Calculations on Mg3RhAl3Si2 in P-62m with LDA yield a V/N of 17 Å³ per atom.